* Y5RuPt2 in Pbam: r²SCAN hyperbolic bandwidth 0.00 eV, average interband ε₂ between 800 and 2500 nm 38
* Sc5In3 in P63/mcm: r²SCAN hyperbolic bandwidth 0.00 eV, average interband ε₂ between 800 and 2500 nm 34
* CoPdGe4 in R-3m: r²SCAN hyperbolic bandwidth 0.00 eV, average interband ε₂ between 800 and 2500 nm 34
* SrCo3Si2 in P6/mmm: r²SCAN hyperbolic bandwidth 0.00 eV, average interband ε₂ between 800 and 2500 nm 28
* Pt5Zn2Si in Pbam: r²SCAN hyperbolic bandwidth 0.00 eV, average interband ε₂ between 800 and 2500 nm 51
* Ba2Au4Ga3Al in P-4m2: r²SCAN hyperbolic bandwidth 0.00 eV, average interband ε₂ between 800 and 2500 nm 35
* HfTaCo in Ima2: r²SCAN hyperbolic bandwidth 0.00 eV, average interband ε₂ between 800 and 2500 nm 58
* Mg3PdAg in Cmcm: r²SCAN hyperbolic bandwidth 0.00 eV, average interband ε₂ between 800 and 2500 nm 16